Simulation summary

MgCdNF [P3m1, trigonal] by LDA -> volume 15 Å³/atom
WMo₂VS₈ [Pmm2, orthorhombic] by PBE+D3(BJ) -> longest distance from S to its first shell of neighbours 2.406 Å